[MACE-MPA-0 (machine-learned potential)] LaHfNbN3 (P21/m), neutral Hf-on-Nb antisite, 24-atom cell, from the pure elements: formation energy E_f = -0.84 eV
[HSE06] orthorhombic As₂BaCaCd (Cmc2₁), K substitutional on Ba, 1 in every 6 substituted: theoretical width of the largest electronic gap close to EF = 1.239 eV, theoretical HOMO-LUMO energy gap ΔEHL = 0.000 eV
[r2SCAN] rhombohedral As₂K₄Pd (R-3m), (11-20)-oriented surface, d_slab = 8.3 Å: theoretical bandgap energy = 0.00 eV
[LDA] tetragonal CsF₄MgTl (I4mm): hole eff. mass (directional harmonic avg.) = 1.129 m₀
[r2SCAN] Ca2MnWO6 (P21/c), Nb substituting for W, 1 in 4 (remark: not the ground state): unit-cell parameter a = 5.438 Å, b = 5.647 Å, c-axis length = 9.425 Å, mean dopant-site bond length (CN = 6) = 1.995 Å, relative change in volume per atom = -0.787 %
[HSE06] orthorhombic FeGeNb (Pnma), (010)-oriented surface, d_slab = 3.8 Å (remark: doubtful: it includes the strain energy of another functional's geometry): γ_surf = 2.31 J m⁻²
[HSE06] Cd2Hg3Zn2Te7 (P1), Al substituting for Hg (site 3 of 3), 1 in 6: theoretical width of the largest electronic gap close to EF = 0.865 eV, theoretical HOMO-LUMO energy gap ΔEHL = 0.000 eV
[r2SCAN+rVV10] monoclinic molybdenum dioxydichloride (Cc), sheet, 2-layer-thick film: CBM depth below vacuum = 5.92 eV
[r2SCAN] tetragonal Cs₄CuKO₂Se (P4/mmm), neutral antisite Cu on the Se sublattice, 36-atom cell, chemical potentials of the pure elements: formation energy E_f = 5.21 eV
[HSE06] tetragonal Pt₄Ta (I4/m), (100)-oriented surface, d_slab = 12.5 Å: theoretical bandgap energy = 0.00 eV
[r2SCAN] 1T-TiSe2 (P-3m1): DOS within ~0.4 eV of EF = 0.289 states/eV per atom
[B1WC] tetragonal AuLa₂LiO₂Se₂ (P-4m2): theoretical bandgap energy = 2.11 eV
[r2SCAN] InMg₃Zn₂, (110) film, thickness t ≈ 9 Å (ordered-cell indices), Ca substitution at the outermost Mg sites: vacuum work function = 3.05 eV
[HSE06] monoclinic AlO₄W (C2/m): theoretical width of the largest electronic gap close to EF = 2.342 eV, theoretical HOMO-LUMO energy gap ΔEHL = 2.342 eV
[PBEsol] monoclinic C₇Ta₆W (C2/m), neutral C vacancy (site 3 of 4), simulation box of 56 atoms: DOS within ~0.4 eV of EF = 0.344 states/eV per atom
[DD-r2SCANH] InAl3P3As (P1), Ga substituting for Al (site 2 of 3), 1 in 12: theoretical width of the largest electronic gap close to EF = 2.404 eV, theoretical HOMO-LUMO energy gap ΔEHL = 2.404 eV
[r2SCAN] orthorhombic O₈Sn₃Ti (Immm): hole eff. mass (directional harmonic avg.) = 1.552 m₀, SnO₂–TiO₂ mixing energy (P42/mnm endmembers as reference) = 23.81 meV/atom
[vdW-DF3-opt1] CaAuBi (R-3m): DOS within ~0.4 eV of EF = 0.213 states/eV per atom
[r2SCAN] Y4BiS3 (Cmmm): DOS within ~0.4 eV of EF = 0.365 states/eV per atom
[MACE-MPA-0 (machine-learned potential)] tetragonal Fe₄Ti₃Zr (P4/mmm), neutral antisite Ti on the Zr sublattice, 32-atom cell, chemical potentials of the pure elements: formation energy E_f = -0.68 eV
[PBEsol] trigonal Ga₃Ge₂O₁₄Sr₃Ta (P321), Si substitutional on Ga, 1 in every 6 substituted: theoretical width of the largest electronic gap close to EF = 3.521 eV, theoretical HOMO-LUMO energy gap ΔEHL = 0.000 eV
[r2SCAN] TaMoRh3Co3 (P-6m2): unit-cell parameter a = 5.343 Å, c-axis length = 4.271 Å
[PBEsol+D3(BJ)-ATM] Hf2IrAl8 (P4/mmm): volume = 16.3 Å³/atom
[PBEsol] tetragonal Al₄PdSi (I4₁/amd), (110)-oriented surface, d_slab = 10.5 Å: vacuum work function = 4.44 eV